First-principles data

Within DFT-PBEsol, TaCrC2 in P4/mmm (at 5 GPa) is found to have a unit cell dimension a of 3.036 Å, a cell length c of 4.267 Å, a density of 10.85 g/cm^3, a mean nearest-neighbor separation of 2.134 Å and an average nearest-neighbor distance at the 6-coordinate Cr site of 2.142 Å.